HSE gives Ti at the Hf position (Ti_Hf) in tetragonal Al1 Ga2 Hf2 (P4/mbm) (1-in-16 replacement) a density of states within about 0.4 eV of the Fermi level of 0.352 states/eV per atom.